[LAK ΔSCF on r²SCAN geometries] reduced-density amorphous InGaZnO₄ (ρ = 5.53 g cm⁻³), Zn atom (neighbours O at 1.96, 1.99, 2.02 and 2.04 Å; nearest metal In at 2.99 Å; 2.67 Å from the defect) at interstitial H (charge +1; as a hydroxyl; nearest metals Zn at 2.4 Å, Zn at 2.5 Å, Zn at 2.7 Å, In at 3.1 Å and Ga at 3.4 Å) (remark: not checked against measurements; a learned potential made the glass; includes a lasting rearrangement of the glass; without the cell's charged background, about 0.2 eV higher per unit of positive charge): Zn 2p binding energy relative to the average for zinc in the defect-free film = 0.14 eV
[r²SCAN ΔSCF] amorphous multicomponent oxide with In, Ga and Zn cations in a mole ratio of 1:1:2, Zn atom (neighbours O at 1.89, 1.92 and 1.94 Å; H at 1.75 Å; nearest metal Ga at 2.92 Å; 1.75 Å from the defect) at an O vacancy holding one H (charge +1; as H on metal; the missing O was bonded to 2 In and 2 Zn; nearest metals Zn at 1.9 Å, In at 2.1 Å, In at 2.5 Å, Zn at 3.0 Å and Ga at 3.4 Å) (remark: not checked against measurements; a learned potential made the glass; without the cell's charged background, about 0.2 eV higher per unit of positive charge): Zn 2p binding energy relative to the average for zinc in the defect-free film = -0.30 eV
[HSE06 ΔSCF on r²SCAN geometries] amorphous In-Ga-Zn oxide (In:Ga:Zn = 2:2:1), Zn atom (with a share of the trapped electrons; neighbours O at 1.95, 2.05 and 2.42 Å; nearest metal In at 2.73 Å; 3.73 Å from the defect) at interstitial H (charge -1; as a hydroxyl; nearest metals Ga at 2.3 Å, Ga at 2.8 Å, In at 2.9 Å, Zn at 2.9 Å and In at 3.3 Å) (remark: not checked against measurements; a learned potential made the glass; metals trap two of the electrons, and in HSE06 such forms are almost never as stable as charge +1; includes a lasting rearrangement of the glass; without the cell's charged background, about 0.2 eV higher per unit of positive charge): Zn 2p binding energy relative to the average for zinc in the defect-free film = -0.30 eV
[HSE06 ΔSCF on r²SCAN geometries] amorphous In-Zn-O with In:Zn = 1:2, Zn atom (neighbours O at 1.95, 2.03, 2.04 and 2.49 Å; H at 1.69 Å; nearest metal In at 2.89 Å; 1.69 Å from the defect) at interstitial H (charge -1; as H on metal; nearest metals Zn at 1.7 Å, Zn at 1.8 Å, In at 2.1 Å, Zn at 3.1 Å and Zn at 3.7 Å) (remark: not checked against measurements; a learned potential made the glass; usually not the lowest form at this charge; without the cell's charged background, about 0.2 eV higher per unit of positive charge): Zn 2p binding energy relative to the average for zinc in the defect-free film = 0.09 eV